Within GGA-PBE, Hg4 Se5 Zn1 (R3m, #160) (under uniaxial strain of +2% in the [0001] direction) is found to have an E_strain of 2.353 meV per atom and a uniaxial tensile stress (negative in compression) of 1.202 GPa.

Within PET-OMat-S (machine-learned potential), perovskite KZnF3 (Pm-3m) (+2% uniaxial strain along [001]) is found to have an E_strain of 1.442 meV per atom and a uniaxial tensile stress (negative in compression) of 1.618 GPa.

Within PET-OMat-S (machine-learned potential), NbW4 (Fmmm) (-1% uniaxial strain along [010]) is found to have an E_strain of 1.514 meV per atom and a uniaxial tensile stress (negative in compression) of -2.965 GPa.

Within Stillinger-Weber (force field), a sheet of WTe2 (+1% biaxial strain in its plane) is found to have an E_strain of 2.336 meV per atom and an average in-plane stress (tensile positive) of 0.996 N/m.

Ge1 O4 Si1 (C2, #5) ((001) biaxial strain, ε = -0.75%) was studied in PET-OMat-S (machine-learned potential), where its E_strain equals 0.347 meV per atom and its avg. in-plane stress (+ = tension) equals -0.475 GPa.

Within PET-MAD-S 1.6 (machine-learned potential), Au1 Ga1 Sc1 (P63mc, #186) ((0001) biaxial strain, ε = -0.8%) is found to have an E_strain of 1.425 meV per atom and an avg. in-plane stress (+ = tension) of -1.562 GPa.

Cu6 Se5 Te1 (P3m1, #156) ((0001) biaxial strain, ε = +2%) was studied in GGA-PBE, where its E_strain equals 4.882 meV per atom and its avg. in-plane stress (+ = tension) equals 2.246 GPa.

Al2 Ga2 O8 Sn1 (C2/m, #12) (+2% biaxial strain parallel to (001), zero out-of-plane strain) was studied in GGA-PBEsol, where its E_strain equals 9.839 meV per atom and its avg. in-plane stress (+ = tension) equals 7.373 GPa.